DFT results

Formula; Symmetry; System; Functional; Surface energy γ [J/m^2]
L10 AlMn (110); -; -; DFT (r2SCAN); 1.79
Ti3TaC4; Pm-3m; (100) surface; DFT (r2SCAN); 1.75